We ran DFT-PBEsol on a zinc atom occupying an iron lattice site in L21 Co2FeGa (1 in 8) and found that its substitution energy is 0.3 eV. When a bismuth atom occupying a tellurium lattice site (site 3 of 5) in Ge3SbTe5Tl [Cm, monoclinic] (1 in 15) is calculated with DFT (LDA) (remark: doubtful: it includes the strain energy of another functional's geometry), the substitution energy is 0.9 eV. We ran DFT (r2SCAN) on Ti substituting for Sn in CaBi2SnO6 [R3] (1 in 4) and found that its substitution energy is -4.5 eV. When a zirconium atom occupying a titanium lattice site (14-fold site) in CSiTi3 [Cmcm, orthorhombic] (1 in 18) is calculated with DFT (r2SCAN) (remark: doubtful: it includes the strain energy of another functional's geometry), the substitution energy is 0.3 eV. We ran DFT (r2SCAN) on Au substituting for Pb (site 1 of 6) in Pb6SSe3Te2 [Pmm2] (1 in 24) (remark: doubtful) and found that its substitution energy is 1.9 eV. When Cd substituting for Y in M'-YTaO4 [P2/c] (1 in 4) is calculated with DFT (LDA) (remark: doubtful: it includes the strain energy of another functional's geometry), the substitution energy is 9.4 eV. When Te substituting for Sb (site 4 of 4) in CdIn4Sb4S [Cm] (1 in 12) is calculated with PET-OMAD-S (machine-learned potential), the substitution energy is -0.6 eV. When Al substituting for Sn in La3Pd2NiSn3 [P31m] (1 in 9) is calculated with DFT-PBEsol, the substitution energy is 0.5 eV.